According to hybrid DFT (HSE06), Rb$_{4}$BiSnI$_{3}$ in P$\bar{3}$m1 has a calculated least direct gap of 0.51 eV.